{"formula": "CoV2O4", "sg": "Fd-3m, #227", "xc": "r²SCAN, with faces that a learned potential relaxed and DFT didn't", "formation energy of a 5 nm particle, from slabs that a learned potential relaxed and DFT didn't [eV per atom]": -2.115}